| formula | space group | system | theory | γ_surf [J m⁻²] |
|---|---|---|---|---|
| V2FeAgO7 | #2 | (100)-oriented surface, top layer O, then O and AgFe | r2SCAN+U | 0.53 |
| PtAgB | R-3m | (10-11) surface, ending in Ag over B | r2SCAN | 1.32 |
| CuWO3F2 | P21/m | (010) surface, ending in half a plane of Cu over OF | r2SCAN | 0.77 |
| FeReP | #62 | (100)-oriented surface, top layer P, then Fe | r2SCAN | 2.97 |
| V2Ti3O9 | #15 | (11-4)-oriented surface, top layer 2 O (out of Ti2O9), then Ti2O7 (out of Ti2O9) and Ti2V4 | r2SCAN+U | 1.15 |
| Sc5Ge2Te2 | #64 | (001)-oriented surface, top layer 2 Sc, then Ge | r2SCAN | 1.12 |
| RbMnCl3·2H2O | P-1 | (021) surface, ending in Cl0.5H (out of ClH) over half a plane of RbMnClH2O2, 0.5 Cl (out of ClH) and ClH | r2SCAN+U | 0.16 |
| Ca2BiO2(AsO4) | Cmc21 | (130) surface, ending in CaO over O | r2SCAN | 0.62 |